formula & case & functional & remark & result \\
\hline
a 5-layer stack of WS2 in AbA BaB AcA CbC BcB stacking & sites lettered from the bottom, anions in capitals & r²SCAN+rVV10 & not checked against measurements & mean on-site electrostatic potential of layer 2 with respect to that of layer 1 (layers labeled from the bottom) 7.2 mV; 2D electron density gained by layer 2 from layer 1 beneath it -0.10 ×10¹² cm⁻²; mean on-site electrostatic potential of layer 3 with respect to that of layer 2 (layers labeled from the bottom) -54.6 mV; 2D electron density gained by layer 3 from layer 2 beneath it 1.69 ×10¹² cm⁻²; mean on-site electrostatic potential of layer 4 with respect to that of layer 3 (layers labeled from the bottom) -55.9 mV; 2D electron density gained by layer 4 from layer 3 beneath it 1.71 ×10¹² cm⁻² \\
5-layer stack of MoS2 in AbA BcB CaC AcA CbC stacking & stacking notation starts at the bottom, capitals mark anions & rev-vdW-DF2 & not checked against measurements & mean on-site electrostatic potential of layer 2 with respect to that of layer 1 (layers labeled from the bottom) -52.8 mV; mean on-site electrostatic potential of layer 3 with respect to that of layer 2 (layers labeled from the bottom) -63.1 mV; mean on-site electrostatic potential of layer 4 with respect to that of layer 3 (layers labeled from the bottom) -1.4 mV; mean on-site electrostatic potential of layer 5 with respect to that of layer 4 (layers labeled from the bottom) -69.8 mV \\
5-layer stack of WSe2 in AbA BaB CbC BaB AbA stacking & stacking notation starts at the bottom, capitals mark anions & r²SCAN+rVV10 & not checked against measurements & mean on-site electrostatic potential of layer 2 with respect to that of layer 1 (layers labeled from the bottom) 7.9 mV; 2D electron density gained by layer 2 from layer 1 beneath it -0.08 ×10¹² cm⁻²; mean on-site electrostatic potential of layer 3 with respect to that of layer 2 (layers labeled from the bottom) 47.2 mV; 2D electron density gained by layer 3 from layer 2 beneath it -1.46 ×10¹² cm⁻²; mean on-site electrostatic potential of layer 4 with respect to that of layer 3 (layers labeled from the bottom) -47.2 mV; 2D electron density gained by layer 4 from layer 3 beneath it 1.46 ×10¹² cm⁻² \\